Calculated properties

- InH(NH3)⁺ formation from gas-phase InH2(NH3) (e⁻ + InH2(NH3) → InH(NH3)⁺ + H + 2e⁻): PBE0-D3(BJ)//ωB97X-D3(BJ) (remark: not checked against measurements) thermodynamic threshold (T = 0 K) 8.46 eV
- the gas-phase dissociative electron attachment e⁻ + IBr → I + Br⁻: B2GP-PLYP-D3(BJ)//ωB97X-D3(BJ) (remark: not checked against measurements) thermodynamic threshold (T = 0 K) -1.59 eV
- LaI + I⁺ + 2e⁻ channel in the electron ionization of gas-phase LaI2: r2SCAN-D4//ωB97X-D3(BJ) (remark: not checked against measurements; includes a large, rough spin-orbit shift; a ground state's spin is unsure) thermodynamic threshold (T = 0 K) 14.17 eV
- gas-phase dissociative electron attachment e⁻ + ZrCpMe2 → ZrMe2⁻ + Cp: CCSD(T)//ωB97X-D3(BJ) (remark: not checked against measurements) thermodynamic threshold (T = 0 K) 3.86 eV
- gas-phase dissociative electron attachment e⁻ + GeMeEt → GeEt⁻ + CH3: r2SCAN-D4//ωB97X-D3(BJ) (remark: not checked against measurements) thermodynamic threshold (T = 0 K) 1.51 eV
- F⁻ + AlBr⁺ ion-pair channel of gas-phase AlFBr under electron impact: CCSD(T)//ωB97X-D3(BJ) (remark: not checked against measurements) thermodynamic threshold (T = 0 K) 10.38 eV
- gas-phase dissociative ionization e⁻ + Mo(OMe)3 → Mo(OMe)2 + OCH3⁺ (rearranged) + 2 e⁻: CCSD(T)//ωB97X-D3(BJ) (remark: not checked against measurements; a ground state's spin is unsure) thermodynamic threshold (T = 0 K) 11.12 eV
- reaction COS(g) + e⁻ → CS⁻(g) + O(g): r2SCAN-D4//ωB97X-D3(BJ) (remark: not checked against measurements) thermodynamic threshold (T = 0 K) 7.03 eV
- the gas-phase dissociative ionization e⁻ + InMe2(SMe) → InMe2 + SMe⁺ + 2 e⁻: CCSD(T)//ωB97X-D3(BJ) (remark: not checked against measurements) thermodynamic threshold (T = 0 K) 12.39 eV
- XeF3 + F⁺ + 2e⁻ channel in the electron ionization of gas-phase XeF4: CCSD(T)//ωB97X-D3(BJ) (remark: not checked against measurements) thermodynamic threshold (T = 0 K) 19.83 eV
- the gas-phase dissociative ionization e⁻ + SiClBrI2 → SiBrI2 + Cl⁺ + 2 e⁻: r2SCAN-D4//ωB97X-D3(BJ) (remark: not checked against measurements) thermodynamic threshold (T = 0 K) 17.24 eV
- gas-phase dissociative electron attachment e⁻ + TiCp2Cl → TiCpCl⁻ + Cp: ωB97M-V//ωB97X-D3(BJ) (remark: not checked against measurements; a ground state's spin is unsure) thermodynamic threshold (T = 0 K) 3.09 eV
- the gas-phase ion-pair formation e⁻ + VOF2 → VOF⁺ + F⁻ + e⁻: CCSD(T)//ωB97X-D3(BJ) (remark: not checked against measurements; some of this molecule's thresholds have a large triples correction) thermodynamic threshold (T = 0 K) 11.12 eV
- gas-phase dissociative electron attachment e⁻ + TeHMe → TeMe + H⁻: ωB97M-V//ωB97X-D3(BJ) (remark: not checked against measurements) thermodynamic threshold (T = 0 K) 1.89 eV
- gas-phase dissociative ionization e⁻ + GeMe3(NC4H8) → GeMe3⁺ + NC4H8 + 2 e⁻, ligand: pyrrolidino: r2SCAN-D4//ωB97X-D3(BJ) (remark: not checked against measurements) thermodynamic threshold (T = 0 K) 9.27 eV
- gas-phase ion-pair formation e⁻ + GeMe → Ge⁺ + CH3⁻ + e⁻: CCSD(T)//ωB97X-D3(BJ) (remark: not checked against measurements) thermodynamic threshold (T = 0 K) 10.30 eV
- AlCl2⁺ formation from gas-phase AlHCl2 (e⁻ + AlHCl2 → AlCl2⁺ + H + 2e⁻): ωB97M-V//ωB97X-D3(BJ) (remark: not checked against measurements) thermodynamic threshold (T = 0 K) 11.35 eV
- gas-phase dissociative ionization e⁻ + Zr(NMe2)2(OH) → Zr(NMe2)(OH) + NMe2⁺ + 2 e⁻: ωB97M-V//ωB97X-D3(BJ) (remark: not checked against measurements; a ground state's spin is unsure; spin-contaminated; the ion is taken intact, though it has a lower isomer) thermodynamic threshold (T = 0 K) 12.73 eV
- gas-phase dissociative electron attachment e⁻ + Zn(Me-amd)2 → Zn(Me-amd)⁻ (rearranged) + Me-amd, Me-amd: N,N'-dimethylacetamidinato: ωB97M-V//ωB97X-D3(BJ) (remark: not checked against measurements) thermodynamic threshold (T = 0 K) 2.34 eV
- gas-phase dissociative ionization e⁻ + n-C3F7I → n-C3F7 + I⁺ + 2 e⁻, parent molecule: heptafluoro-1-iodopropane: ωB97M-V//ωB97X-D3(BJ) thermodynamic threshold (T = 0 K) 12.47 eV
- the gas-phase ion-pair formation e⁻ + Hf(CF3)Cl3 → Hf(CF3)Cl2⁺ (rearranged) + Cl⁻ + e⁻: ωB97M-V//ωB97X-D3(BJ) (remark: not checked against measurements) thermodynamic threshold (T = 0 K) 7.42 eV
- HfH + O⁺ + 2e⁻ channel in the electron ionization of gas-phase Hf(O)H: CCSD(T)//ωB97X-D3(BJ) (remark: not checked against measurements) thermodynamic threshold (T = 0 K) 21.23 eV
- O⁻ + W(NH2)2⁺ ion-pair channel of gas-phase WO(NH2)2 under electron impact: CCSD(T)//ωB97X-D3(BJ) (remark: not checked against measurements; some of this molecule's thresholds have a large triples correction) thermodynamic threshold (T = 0 K) 13.24 eV
- reaction CFClI(g) + e⁻ → CFI⁻(g) + Cl(g): PBE0-D3(BJ)//ωB97X-D3(BJ) (remark: not checked against measurements) thermodynamic threshold (T = 0 K) 1.27 eV
- gas-phase ion-pair formation e⁻ + WCl5(NHMe2) → WCl5⁻ + HNMe2⁺ + e⁻: ωB97M-V//ωB97X-D3(BJ) (remark: not checked against measurements) thermodynamic threshold (T = 0 K) 5.98 eV
- F⁻ + AsO⁺ ion-pair channel of gas-phase AsOF under electron impact: ωB97M-V//ωB97X-D3(BJ) (remark: not checked against measurements) thermodynamic threshold (T = 0 K) 9.84 eV
- gas-phase dissociative ionization e⁻ + P(vinyl) → P + C2H3⁺ + 2 e⁻: B2GP-PLYP-D3(BJ)//ωB97X-D3(BJ) (remark: not checked against measurements) thermodynamic threshold (T = 0 K) 12.12 eV
- gas-phase dissociative electron attachment e⁻ + Si(SiMe3)Cl2 → Si(SiMe3)Cl + Cl⁻: B2GP-PLYP-D3(BJ)//ωB97X-D3(BJ) (remark: not checked against measurements) thermodynamic threshold (T = 0 K) 0.25 eV
- gas-phase ion-pair formation e⁻ + nOctSH → CH3CH2CH2CH2CH2CH2CH2CHSH⁺ + H⁻ + e⁻, parent molecule: 1-octanethiol: B2GP-PLYP-D3(BJ)//ωB97X-D3(BJ) (remark: not checked against measurements) thermodynamic threshold (T = 0 K) 9.97 eV
- gas-phase dissociative ionization e⁻ + AcOEt → CH3CHOC(O)CH3 + H⁺ + 2 e⁻, parent molecule: ethyl acetate: CCSD(T)//ωB97X-D3(BJ) thermodynamic threshold (T = 0 K) 17.75 eV
- H⁻ + CH3CF2⁺ ion-pair channel of gas-phase CH3CHF2 under electron impact, parent molecule: 1,1-difluoroethane: PBE0-D3(BJ)//ωB97X-D3(BJ) (remark: not checked against measurements) thermodynamic threshold (T = 0 K) 11.25 eV
- dissociative ionization of gaseous Hf(OH)3 to Hf(OH)2⁺ + OH + 2e⁻ by electron impact: r2SCAN-D4//ωB97X-D3(BJ) (remark: not checked against measurements) thermodynamic threshold (T = 0 K) 11.96 eV